DFT results

v2-sregTM run on orthorhombic PbO, at 4 GPa finished: hole effective mass mh* harmonically averaged over directions = 1.685 m0